First-principles data

Within LAK on r²SCAN geometries, an In atom (bonded to 6 O at 2.11 to 2.29 Å) in InGaZnO4 in the amorphous state (pristine, quenched model 8) (remark: such values missed their lab check, which had only other elements; a learned potential made the glass) is found to have a ¹¹⁵In NQCC (C_Q) of -185 MHz.